At the harmonic transition-state theory on r2SCAN+rVV10//rev-vdW-DF2 level, the reaction AlH3(N(CH3)3)* → AlH3* + N(CH3)3* on Ru(0001) precovered with 2.5 acac per nm² (1.59 nm² cell, acac: acetylacetonate) (remark: the same calculation in rev-vdW-DF2 missed its lab check on clean surfaces' barriers; the barrier may be too high, as the path starts above the reactants' lowest state; only an estimate, as no saddle converged; may be too fast, as any rise to the separated fragments isn't counted) shows a decadic logarithm of the forward rate coefficient in s⁻¹ at 200 °C of -10.5, a decadic logarithm of the forward rate coefficient in s⁻¹ at 300 °C of -6.2, a decadic logarithm of the forward rate coefficient in s⁻¹ at 400 °C of -3.2 and a log10 γ (reaction probability per gas-phase collision with the surface, no blocking by the layer, 300 °C) of 0.0.

At the harmonic transition-state theory on rev-vdW-DF2 level, the reaction Ni(iPr-dad)2* + O* → Ni(CH3CH(CH3)NCHCHNC(CH3)CH3)(iPr-dad)* + OH* on Ni(111) (iPr-dad: 1,4-diisopropyl-1,4-diazabutadiene) (remark: this method missed its lab check on barriers; close to its periodic image, so may depend on the cell's size) shows a log10 kb (s⁻¹ per site, unit coverages) at 300 °C of -2.7.